{"formula": "amorphous InGaZnO4", "case": "O atom (bonded to 1 In, 2 Ga and 1 Zn; 3.75 Å from the defect) at interstitial H (charge -1; as a hydroxyl; nearest metals Ga at 2.5 Å, Ga at 2.7 Å, In at 2.8 Å, Ga at 3.2 Å and Zn at 3.2 Å)", "xc": "DFT-r2SCAN", "remark": "not checked against measurements; a learned potential made the glass; it may ionize in a larger cell; metals trap two of the electrons, and in HSE06 such forms are almost never as stable as charge +1; includes a lasting rearrangement of the glass; without the cell's charged background, about 0.2 eV higher per unit of positive charge; with the core hole its sign may differ", "initial-state contribution to the O 1s binding energy shift from the average over O atoms in the defect-free film [eV]": 0.55, "initial-state ΔBE(O 1s) vs. the same atom without the defect [eV]": 0.03}